DFT results

RuTi7 (space group I4/mmm)
functional: DFT-PBEsol
remark: without LO-TO splitting
highest phonon wavenumber at q = 0 (without LO–TO splitting): 274 cm-1